crystal  space group  theory  E<sub>form</sub> [eV per atom]  observed
rutile SnO<sub>2</sub>  -  DFT (r2SCAN)  -1.86  formation enthalpy = -577.6 kJ/mol, or -1.995 eV/atom (298 K)
Ac2GaN3  C2/c  r2SCAN+rVV10  -1.22  -
BiAl2O3F3  P31m  r2SCAN+rVV10  -3.07  -
KInTe2  P-4m2  r2SCAN+rVV10  -0.71  -
Sr(NO3)2  Pa-3  DFT (r2SCAN)  -1.17  formation enthalpy = -1.124 eV/atom (298 K)
SrZnSi  P6<sub>3</sub>/mmc  DFT (LDA)  -0.47  -
GeAs<sub>2</sub>Te<sub>5</sub>  Pnma  r2SCAN+rVV10  0.06  -
Zr<sub>2</sub>Tc<sub>2</sub>C<sub>3</sub>  C2/m  DFT (r2SCAN)  -0.59  -
AgCuSiSe<sub>3</sub>  Cc  r2SCAN+rVV10  -0.31  -
Be11PtSe12  Pmna  r2SCANh  -0.72  -
Co<sub>4</sub>IrPt<sub>4</sub>  Cmcm  DFT (r2SCAN)  -0.06  -
monoclinic Li<sub>2</sub>ZrO<sub>3</sub>  -  hybrid DFT (HSE06)  -2.84  formation enthalpy = -1757.3 kJ/mol (298 K)
ErOF  Pnma  DFT (r2SCAN)  -4.24  -
AgCuSe  Cmcm  DFT (r2SCAN)  -0.11  -
ZrZn<sub>3</sub>Al<sub>2</sub>  P4/mmm  DFT (r2SCAN)  -0.31  -
ThPt<sub>12</sub>  Immm  DFT (r2SCAN)  -0.34  -
Rh  Cm  DFT (r2SCAN)  0.08  -
Y<sub>2</sub>Co<sub>3</sub>Ga  P6<sub>3</sub>/mmc  DFT (r2SCAN)  -0.27  -
CaFe<sub>4</sub>Pt<sub>2</sub>  P4<sub>2</sub>/mnm  DFT (r2SCAN)  -0.31  -
Ba<sub>3</sub>Ta<sub>2</sub>VO<sub>9</sub>  P-3m1  DFT (r2SCAN)  -3.23  -
Si<sub>2</sub>S<sub>3</sub>  P-31m  r2SCAN+rVV10  -0.65  -
Ca4Ga4Al2O12(O2)  C2  hybrid DFT (HSE06)  -2.52  -
Ag8Sb6O19  I23  DFT (r2SCAN)  -1.03  -
Cs<sub>6</sub>AlSb<sub>3</sub>  P6<sub>3</sub>/mmc  r2SCANh  -0.59  -